| formula | space group | case | theory | remark | result |
|---|---|---|---|---|---|
| the reaction CH3CH(CH3)NC(CH3)NC(CH2)CH3* → CH3C(CH2)NC(CH3)NC(CH3)CH3* + H* on Ni-terminated δ-Ni2Si(100) (axes b < a < c) | - | - | r2SCAN+rVV10//rev-vdW-DF2 | not checked against measurements | energy change of the surface reaction, each species adsorbed on its own 0.29 eV |
| the aqueous cleavage of the Si-Ge bond of SiH(OH)2-GeH3 (a cluster model of SiGe) by water | - | 3 further explicit waters, in pure water, an alternative to the lowest path found, direct path with no adduct | r2SCAN-D4/SMD//B3LYP-D4 | this method missed its lab check; ωB97M-V's barriers for Ge and SiGe are far above those from measured etch rates | activation free energy at 25 °C (largest rise from the reactants or any earlier minimum) 67.1 kJ mol⁻¹ |
| diamond-cubic Ge | Fd-3m | Sn on Ge's site, with the pure elements as reservoirs | rev-vdW-DF2 with HSE06 band edges | an unsure finite-size correction; not checked against measurements | defect formation energy at mid-gap 0.43 eV; defect charge state q (E_F at midgap) 0.00 e |
| *H2O + *Cl → *HCl + *OH on Rh(111) | - | - | optB88-vdW//rev-vdW-DF2 | the same calculation in rev-vdW-DF2 missed its lab check; only an estimate, as no saddle converged; the top lies below the separated reactants or products | energy barrier measured from the isolated adsorbed reactants 1.38 eV |
| aqueous cleavage of the Zn-O bond of Zn(OH)(H2O)2-OZn(OH)(H2O)2 (a cluster model of an oxide of In, Ga, Zn or Sn, such as IGZO or ITO) by F⁻ | - | 3 further explicit waters, etchant at 1 mol/L, a path on which the metal first binds the new group | ωB97M-V/C-PCM//B3LYP-D4 | this method missed its lab check; includes the metal's uptake of water; the metal may hold too few waters; forms with a further bridge, which can be much lower, were left out | ΔG(separated reactants → reactant complex) at 25 °C -14.7 kJ mol⁻¹; Gibbs free energy change at 25 °C from the separated reactants to transition state 1 (Zn-F bond-forming step) 5.0 kJ mol⁻¹; relative free energy of the pre-cleavage intermediate carrying a new non-aqua ligand on the metal (25 °C, sum of isolated reactants set to zero) -27.0 kJ mol⁻¹; G(TS2) − G(separated reactants) for the Zn–O bond-breaking step at 25 °C 9.2 kJ mol⁻¹; relative Gibbs energy of the post-reaction complex (25 °C, separated reactants as zero) -0.8 kJ mol⁻¹ |
| InGaZnO4 (amorphous, low density, 5.24 g/cm³) | - | 12 O atoms (those within 4 Å of the defect) at interstitial H (charge -1; as H on metal; nearest metals In at 1.8 Å, In at 1.9 Å, Zn at 2.8 Å, Zn at 3.0 Å and Zn at 3.3 Å) | r2SCAN | not checked against measurements; a learned potential made the glass; usually not the lowest form at this charge; includes a lasting rearrangement of the glass; without the cell's charged background, about 0.2 eV higher per unit of positive charge | average initial-state O 1s core-level binding energy shift relative to the same atoms in the defect-free structure -0.06 eV |
| gas-phase dissociation SbMe2(NHMe) → SbMe(NHMe) + CH3 | - | - | r2SCAN-D4//ωB97X-D3(BJ) | not checked against measurements | bond strength (BDE, 0 K) 2.20 eV |
| gas-phase dissociative electron attachment e⁻ + tBuCl → CH3CClCH3⁻ + CH3 | - | parent molecule: tert-butyl chloride | PBE0-D3(BJ)//ωB97X-D3(BJ) | not checked against measurements | E_th (thermochemical, 0 K) 3.16 eV |
| gaseous methoxo(methyl)bis(methylcyclopentadienyl)zirconium (Zr(MeCp)2Me(OMe)) | - | C atom (bonded to H, 2 C and Zr; C-C 1.41 to 1.42 Å, C-Zr 2.56 Å; one of 4 alike), isolated molecule | r2SCAN+rVV10 | - | d_C-H 1.08 Å |
| beta-silicon nitride | - | phosphorus–phosphorus complex (P_Si–P_Si), charge 0, Cs symmetry, local vibrational mode: the highest of 4, mainly a stretch of N-P | r2SCAN | - | ν_harm(¹⁵N) − ν_harm(¹⁴N) for substitution of one N at a distance of 1.54 Å from the defect P -31.1 cm⁻¹ |
| (001)-oriented polar orthorhombic Hf0.5Zr0.5O2 (space group Pca2_1) between short-circuited (110)-oriented tungsten electrodes | - | 8 cation planes thick, ordered alloy, bcc W strained to fit the film, abrupt single-domain model, polarization counted from cubic fluorite, with 1/2 O removed and 1/2 F added for each outermost cation at its top interface, polarized toward the top interface | TASK on r2SCAN+rVV10 geometries | the same calculation in HSE06 missed its lab check | n-type Schottky barrier with polarisation pointing away from the interface 1.97 eV; Φ_n (P pointing toward the interface) 2.13 eV; hole barrier Φ_h at the interface with negative bound polarization charge 3.38 eV; φ_Bp at the interface where P points from the film into the electrode 3.21 eV |
| bare Ru(0001) | - | tetrakis(dimethylamido)hafnium adsorbed on a full inhibitor layer of butanal (bound by butanal → C4H7O* + ½ H2; 3.8 per nm²), 1.57 nm² cell, gas at 10 Pa | transition-state theory on optB88-vdW//r2SCAN+rVV10 | not checked against measurements; with estimated vibrations | common logarithm of the fraction of sites occupied by the intact molecule at equilibrium at 250 °C, disregarding reactions -7.1 |
| Ir(111) with an adatom | - | reaction Ir* + 3 HCOOH(g) → Ir(HCOO)3(g) + 1.5 H2(g) at the added Ir atom (originally bonded to 3 Ir), 1.59 nm² cell | r2SCAN+rVV10 | not checked against measurements | overall energy of reaction per atom etched 0.89 eV |
| pristine (111) facet of Cu | - | ordered monolayer of the carboxylic acid C13H26O2 (R-COOH → RCOO* + ½ H2, R = dodecyl), 3.64 molecules per nm², 1 per cell | rev-vdW-DF2 | not checked against measurements | ΔE_rxn per molecule (vs uncoated surface + gas, negative if favourable) -1.52 eV; energy change per unit area on reaction of the gas with the uncoated surface (negative if energy is released) -5.5 eV/nm²; bare-substrate work function 5.07 eV |
| zincite (zinc oxide) | - | sulfur atom occupying an oxygen lattice site, neutral, averaged over directions | HSE06 (partly with r2SCAN force constants) + T-matrix and Boltzmann transport | the same calculation in r2SCAN missed its lab check | κ_L at 300 K with 1 × 10¹⁷ defects/cm³ 54.1 W m⁻¹ K⁻¹; phononic thermal conductivity at 300 K with 1 × 10¹⁸ defects per cubic centimeter 54.0 W m⁻¹ K⁻¹; phonon thermal conductivity at 300 K and a defect density of 1 × 10¹⁹ cm⁻³ 52.6 W m⁻¹ K⁻¹; lattice thermal conductivity at 300 K for a defect concentration of 1 × 10²⁰ cm⁻³ 44.2 W m⁻¹ K⁻¹; lattice thermal conductivity (LTC) with 1 × 10^21 defects/cm^3 at T = 300 K 25.8 W m⁻¹ K⁻¹ |
| amorphous indium-gallium oxide (1:2 In:Ga) | - | Ga atom (neighbours O at 1.86, 1.95, 2.04 and 2.20 Å; nearest metal In at 2.90 Å; 1.87 Å from the defect) with the most spin in its sphere at an O vacancy holding one H (charge 0; as H on metal; the missing O was bonded to 2 In and 1 Ga; nearest metals In at 1.8 Å, Ga at 1.9 Å, In at 2.4 Å, Ga at 3.2 Å and Ga at 3.3 Å) | LAK on r2SCAN geometries | not checked against measurements; a learned potential made the glass; it may ionize in a larger cell; the isotropic part lacks core polarization; this form is never the stable one in HSE06 | isotropic hyperfine parameter for ⁶⁹Ga 2797 MHz; ⁶⁹Ga principal hyperfine coupling (smallest in magnitude) 2736 MHz; ⁶⁹Ga hyperfine principal value (intermediate in magnitude) 2738 MHz; largest-magnitude principal value of the ⁶⁹Ga hyperfine tensor 2917 MHz |